Simulation summary

HCOOH* → CHOH* + O* on Mo(110) precovered with 5.3 I/nm², lateral cell area: 1.12 nm²; harmonic transition-state theory on r2SCAN+rVV10//rev-vdW-DF2 (remark: the same calculation in rev-vdW-DF2 missed its lab check on clean surfaces' barriers; any barrier to entering the layer is left out); common logarithm of the reaction probability per surface collision from the gas phase at 300 °C, layer blocking not included: 0.0